Compound & System & Theory & Remark & Stable charge with the Fermi level at the VBM of Al0.25Ga0.75N [e] & Stable charge with the Fermi level at the CBM of Al0.25Ga0.75N [e] \\
\hline
V_O near the Al2O3/Al0.25Ga0.75N(0001) interface & interface 1: amorphous Al2O3 on the (0001) Ga-terminated face of Al0.25Ga0.75N, site 0.8 Å into the Al2O3, bonded to 2 Al + 1 Ga & TASK & one site in one model; shallow levels aren't counted; a nearby site is lower; a lower state of another sort isn't counted; a lower structure may be missing & 2 & 0.00 \\
near-interface N dangling bond back-bonded to two Si for Si3N4 on polar Al0.25Ga0.75N faces & 3.3 Å into the amorphous Si3N4 from interface 1, the metal face, (0001), of Al0.25Ga0.75N against Si3N4 & TASK & one site in one model; shallow levels aren't counted; the defect moves or rebonds away from this site & 0.00 & -1 \\